Simulation summary

As2MgZr [I41/amd], (001) face / r²SCAN / work function Φ 4.6 eV
Ir7Ni2Rh3Ta4 [P-4m2] / r²SCAN / bulk modulus B0 314 GPa
O6SY2 [C2/c] / r2SCAN+rVV10 / cell volume per atom 12 A^3/atom
GeSeSnTe [Pmc21] / HSE06 / calculated energy band gap 0.6 eV
MoN7Ta6 [P31], (11-20) face / r²SCAN / E_surf 2.9 J m⁻²
Mo2Nb2O11 [P21/c] / r²SCAN / calculated energy band gap 2.1 eV
Pt4SrTh [F-43m], face: (1 0 0) / r²SCAN / mean specific surface energy of the Wulff polyhedron 1.09 J m⁻² / fraction of the Wulff shape covered by the predominant {hkl} family 58 % / flatness of the Wulff construction 1 / elongation of the equilibrium crystal shape 1 / Wadell sphericity of the Wulff polyhedron 0.93 / formation energy of a 5-nanometer particle -0.854 eV/atom
KNbS2 [P63/mmc] / HSE06 / calculated minimum direct band gap 1.49 eV / bandgap calculated with spin–orbit coupling (SOC) 1.09 eV
Nb3Pd7Te2 [Immm] / r²SCAN / crystal density 9.12 g/cm^3 / formation energy ΔEcp relative to the most competing phases 69 meV/atom / E_coh per atom 4.78 eV/atom / total DOS at the Fermi energy 0.49 per eV per atom
As2K2Si [Ibam] / HSE06 / calculated minimum direct band gap 2.09 eV
AsFeO4 [Cmcm] / r2SCAN+U / shear modulus G 58 GPa / Young's modulus of elasticity 146 GPa
Ga3Pt8Y3 [Pm-3m] / r²SCAN / cell volume per atom 19 A^3/atom
Ge3MoNb4 [I4/mcm] / r²SCAN / bulk modulus B0 201 GPa
Cu11Ga4Zn [Pm-3m] / r²SCAN / cell volume per atom 12 A^3/atom
Al2GaV [I4/mmm] / r2SCAN+rVV10 / shear modulus G 108 GPa / Young's modulus of elasticity 255 GPa
CuNO3 [R-3c], (11-20) face / r2SCAN+U+rVV10 / E_surf 0.6 J m⁻²